First-principles data

formula & space group & method & remark & result \\
\hline
Co$_{2}$PdZr$_{8}$ & C2/m & DFT (r2SCAN) & - & volume 20 Å³/atom \\
Rb5LaMo4O16 & P2/m & DFT (r2SCAN) & - & nearest neighbours (Mo–O) 1.73 Å; nearest neighbours (La–O) 2.42 Å; nearest neighbours (Rb–O) 2.73 Å \\
BaTm2ZnO5 & Pnma & DFT (r2SCAN) & - & electron effective mass 0.87 m_e \\
Pt$_{6}$VY & P4/mmm & DFT (r2SCAN) & - & mean Bader basin volume (Y) 12.0 Å³; mean Bader basin volume (V) 9.2 Å³; mean Bader basin volume (Pt) 17.8 Å³ \\
Mg$_{3}$O$_{4}$V & P2/c & r2SCAN+U & - & distance to the next valence band of its spin 0.00 eV \\
P$_{2}$RaZn$_{2}$ & I4/mmm & DFT (r2SCAN) & - & electron effective mass 0.28 m_e \\
Ba$_{2}$NiZn$_{4}$ & I4/mmm & DFT (r2SCAN) & - & nearest neighbours (Ni–Zn) 2.27 Å; nearest neighbours (Ba–Zn) 3.34 Å \\
Ge$_{2}$K$_{2}$O$_{7}$Zr & C2/c & DFT (r2SCAN) & - & shear modulus 42.1 GPa; Young's modulus 104 GPa; Poisson ratio 0.24; density 4.08 g/cm³; hydrostatic bulk modulus 63.1 GPa; universal anisotropy index 0.77 \\
AcBr$_{6}$NaTl$_{2}$ & P2$_{1}$/c & r2SCAN+rVV10 & - & volume 34 Å³/atom \\
GaMg$_{6}$Rh$_{5}$ & Immm & DFT (r2SCAN) & - & field gradient Vzz (Ga) 5.51 ×10²¹ V/m²; field gradient's asymmetry (Ga) 0.49; quadrupole coupling size (Ga) 22.8 MHz; highest NQR line (Ga) 11.8 MHz \\
CoNiV$_{2}$ & P4/mmm & DFT (r2SCAN) & - & bulk modulus 208 GPa \\
Ga$_{3}$Ti$_{2}$Zn & Cmmm & DFT (r2SCAN) & metallic, and in good metals electrons carry most of the heat & electronic thermal conductivity by Wiedemann Franz at 300 K 49 W/(m K); bulk over shear modulus 1.51; longitudinal sound speed 5.77 km/s; transverse sound speed 3.42 km/s; mean sound speed 3.79 km/s; Debye temperature 456 K; minimum lattice thermal conductivity 1.1 W/(m K) \\
HgU2I6 & P-31m & r2SCAN+rVV10 & - & magnetic moment 0.7 μB/atom \\
BiO$_{9}$Ta$_{3}$ & P2$_{1}$/m & DFT (r2SCAN) & - & distance to the next valence band 0.15 eV \\
BaCd$_{4}$Sr$_{2}$ & Immm & DFT (r2SCAN) & - & mean Bader charge (Ba) 1.20 e; mean Bader charge (Sr) 1.26 e; mean Bader charge (Cd) -0.93 e \\
Cd$_{2}$O$_{14}$P$_{4}$Si & C2/c & r2SCAN shifted to the HSE06 gap & - & onset of direct absorption at 1 per μm 6.93 eV; computed onset above band gap 0.74 eV; onset of direct absorption at 10 per μm 7.93 eV; direct absorption at 589 nm 0.00 per μm; efficiency of an ideal solar cell 0.5 μm thick by direct absorption 0.0 % \\
CaLaSe$_{2}$ & I4$_{1}$/amd & r2SCAN+rVV10 & - & states at the Fermi level 0.39 per eV per atom \\
Ga$_{3}$GePtRhSc$_{3}$ & P$\bar{6}$ & DFT (r2SCAN) & - & mean Bader basin volume (Sc) 11.1 Å³; mean Bader basin volume (Rh) 21.6 Å³; mean Bader basin volume (Pt) 26.7 Å³; mean Bader basin volume (Ga) 16.4 Å³; mean Bader basin volume (Ge) 25.3 Å³ \\
Ba$_{3}$O$_{9}$PbTa$_{2}$ & P$\bar{3}$m1 & hybrid DFT (HSE06) & - & computed least direct gap 3.78 eV; computed band gap with spin-orbit coupling 3.45 eV; computed least direct gap with spin-orbit coupling 3.64 eV \\
LiLaBi2 & P4/nmm & r2SCAN+rVV10 & - & volume 28 Å³/atom \\
Al$_{11}$NO$_{15}$ & P1 & DFT (r2SCAN) & - & mean Bader basin volume (Al) 3.3 Å³; mean Bader basin volume (O) 13.1 Å³; mean Bader basin volume (N) 14.4 Å³ \\
NbSV$_{2}$ & Cmcm & DFT (r2SCAN) & - & resistivity times mean free path along worst axis 11.8 ×10⁻¹⁶ Ω m² \\
AlBC & P-6m2 & DFT (r2SCAN) & - & field gradient Vzz (Al) 1.34 ×10²¹ V/m²; field gradient's asymmetry (Al) 0.00; quadrupole coupling size (Al) 4.73 MHz; highest NQR line (Al) 1.42 MHz; field gradient Vzz (B) 3.41 ×10²¹ V/m²; field gradient's asymmetry (B) 0.00 \\
BiN2F3 & P21/m & r2SCAN+rVV10 & - & shear modulus 6.8 GPa; Young's modulus 17.2 GPa; Poisson ratio 0.26; density 4.65 g/cm³; hydrostatic bulk modulus 9.3 GPa; universal anisotropy index 13 \\